[DFT (r2SCAN)] K2TaF7 in Pnma: mean net atomic charge of K from Bader analysis = 0.92 e, mean net atomic charge of Ta from Bader analysis = 3.27 e, mean net atomic charge of F from Bader analysis = -0.73 e
[DFT (r2SCAN)] Pd6AgAu in P4/mmm: mean net atomic charge of Pd from Bader analysis = 0.00 e, mean net atomic charge of Ag from Bader analysis = 0.16 e, mean net atomic charge of Au from Bader analysis = -0.15 e
[r2SCAN+rVV10] Na2Cu2TiTe4 in C2/m: mean net atomic charge of Na from Bader analysis = 0.86 e, mean net atomic charge of Cu from Bader analysis = 0.17 e, mean net atomic charge of Ti from Bader analysis = 1.53 e, mean net atomic charge of Te from Bader analysis = -0.90 e
[DFT (r2SCAN)] CaAu2Sb in Fm-3m: mean net atomic charge of Ca from Bader analysis = 1.42 e, mean net atomic charge of Au from Bader analysis = -0.77 e, mean net atomic charge of Sb from Bader analysis = 0.12 e
[DFT (r2SCAN)] KLi4NbO5 in P-1: mean net atomic charge of K from Bader analysis = 0.84 e, mean net atomic charge of Li from Bader analysis = 0.88 e, mean net atomic charge of Nb from Bader analysis = 2.78 e, mean net atomic charge of O from Bader analysis = -1.43 e
[DFT (r2SCAN)] alpha-WB in I41/amd: mean net atomic charge of W from Bader analysis = 0.82 e, mean net atomic charge of B from Bader analysis = -0.82 e
[DFT (r2SCAN)] La5Mg4In4 in I4/m: mean net atomic charge of La from Bader analysis = 1.08 e, mean net atomic charge of Mg from Bader analysis = 1.11 e, mean net atomic charge of In from Bader analysis = -2.47 e
[DFT (r2SCAN)] Sr2Rh5Cu12 in R-3m: mean net atomic charge of Sr from Bader analysis = 1.37 e, mean net atomic charge of Rh from Bader analysis = -0.39 e, mean net atomic charge of Cu from Bader analysis = -0.07 e
[DFT (r2SCAN)] Ti7MoN8 in Fm-3m: mean net atomic charge of Ti from Bader analysis = 1.85 e, mean net atomic charge of Mo from Bader analysis = 1.48 e, mean net atomic charge of N from Bader analysis = -1.80 e
[DFT (r2SCAN)] β-Rb2CO3 in Pnma: mean net atomic charge of Rb from Bader analysis = 0.88 e, mean net atomic charge of C from Bader analysis = 2.30 e, mean net atomic charge of O from Bader analysis = -1.35 e
[DFT (r2SCAN)] Zr6TiSb2 in P-62m: mean net atomic charge of Zr from Bader analysis = 0.81 e, mean net atomic charge of Ti from Bader analysis = -1.14 e, mean net atomic charge of Sb from Bader analysis = -1.84 e
[r2SCAN+rVV10] K3Na3CdBr8 in R-3m: mean net atomic charge of K from Bader analysis = 0.83 e, mean net atomic charge of Na from Bader analysis = 0.88 e, mean net atomic charge of Cd from Bader analysis = 1.09 e, mean net atomic charge of Br from Bader analysis = -0.78 e